Computed values

| Crystal | Space group | Case | Functional | Result |
|---|---|---|---|---|
| HfTi2N3 | P-3m1 | Mo on the Ti site (MoTi), 25% Mo doping | DFT-PBE | density of states within about 0.4 eV of the Fermi level 0.447 states/eV per atom |
| ordered HgS0.5Se0.5(11-20) surface | P3m1 | thickness t = 8.5 Å | PBE+D3 | ionization energy 5.56 eV |
| ordered Ge0.5Si0.5O2 | I41md | - | DFT (r2SCAN) | mean electron mass 0.36 m_e |
| Pd7Ga3(010) surface | C2/m | thickness t = 4.1 Å | vdW-DF | density of states within about 0.2 eV of the Fermi level 0.441 states/eV per atom |